| Crystal | Space group | System | Theory | Remark | Result |
|---|---|---|---|---|---|
| TeSe7 | Pm-3m | - | PBEsol | - | average volume per atom 23 Å³/atom |
| Hf-Co-Au-Sn compound Hf2CoAuSn2 | No. 160 | Pt at the Co position, sublattice concentration 1/4 | PBEsol | doubtful: the cells may be in different spin or electronic states, so their differences needn't come from the stated change | calculated maximum gap around the Fermi energy 0.719 eV |
| orthorhombic PtSi | Pnma | neutral Si interstitial, 32-atom cell | PBE | - | density of states N(E) averaged over approximately EF ± 0.4 eV 0.313 states/eV per atom |
| baddeleyite-type hafnium(IV) oxide | - | (001)-oriented surface, 7.8 Å thick film | PW91 | - | ionization potential 7.0 eV |
| Na-Pd compound NaPd3 | No. 139 | In at the Pd position (site 1 of 2), sublattice concentration 1/24 | PBEsol | - | ΔE_sub -1.6 eV |
| hafnium zirconate (HfZrO4) | No. 11 | - | PBE | doubtful: it includes the strain energy of another functional's geometry | E_f -3.5 eV/atom |
| titanium vanadium oxide (TiVO4) | No. 65 | (100)-oriented surface, 12.9 Å thick film | PBEsol | - | WF 5.7 eV |
| SnSi2Ge3 | No. 119 | - | PBEsol | - | lowest q = 0 optical phonon frequency ν_opt (minus sign if imaginary) 59.10 1/cm |
| NiZnSn2 | P-3m1 | (10-10) surface, 7.3 Å film | LDA | - | calculated band gap 0.0 eV |
| hafnium zirconium titanium nitride (HfZrTiN3) | No. 5 | C at the N position (site 3 of 3), sublattice concentration 1/15 | r2SCAN | - | density of states N(E) averaged over approximately EF ± 0.4 eV 0.371 states/eV per atom |
| titanium selenide (Ti3Se4) | No. 176 | - | PBEsol | - | cell length a 9.792 Å; unit-cell parameter c 3.497 Å |
| Hf5C2N3 | No. 12 | S at the C position, sublattice concentration 1/6 | r2SCAN | - | ΔE_sub 0.5 eV |
| Zn2Cd2Se2STe | Pmm2 | - | PBE | - | average volume per atom 27 Å³/atom |
| Al4BAs5 | No. 8 | neutral As vacancy (site 3 of 5), supercell size: 30 atoms | r2SCAN | - | total magnetic moment per cell 1 μ_B; maximum site-projected spin moment 0.050 μ_B |
| Ga2Al3As4Sb | No. 160 | - | PBE+D3 | doubtful: the gap is so narrow that the bands may be inverted | CBM effective mass 0.06 m_0 |
| WSiC2 | No. 156 | (11-20)-oriented surface, 9.3 Å thick film | LDA | - | WF 4.8 eV |
| Ti-Ga-Al compound Ti6GaAl5 | No. 12 | (001)-oriented surface, 17.8 Å thick film | PBEsol | - | WF 4.1 eV |
| MgInAlO4 | R3m | Ge substituting for Al, 1 in 4 | PBEsol | - | ΔE_sub 4.9 eV |
| HfSSe | No. 156 | freestanding sheet, 5L | HSE06@PBE | doubtful | CBM depth below vacuum 4.8 eV |
| nickel trialuminide (NiAl3) | No. 65 | Pd at the Ni position, 25% Pd-doped | LDA | - | density of states N(E) averaged over approximately EF ± 0.4 eV 0.392 states/eV per atom |
| molybdenum tungsten nitride (MoW2N3) | No. 155 | - | LDA | - | density of states N(E) averaged over approximately EF ± 0.4 eV 0.530 states/eV per atom |
| Ir-Zn compound Ir2Zn11 | No. 217 | Ni at the Ir position, sublattice concentration 1/4 | PBE | doubtful: it includes the strain energy of another functional's geometry | ΔE_sub 0.0 eV |
| GeSnO4 | No. 14 | (001)-oriented surface, 10.3 Å thick film | r2SCAN+D3(BJ)-ATM | - | CBM depth below vacuum 6.0 eV |
| Fe3CoPdNi | Cm | - | PBEsol | - | cell length a 7.982 Å; lattice parameter b 3.606 Å; unit-cell parameter c 5.086 Å; crystal density 9.318 g/cm³; mean NN distance 2.478 Å; lattice parameter β (conventional cell) 107.6 deg |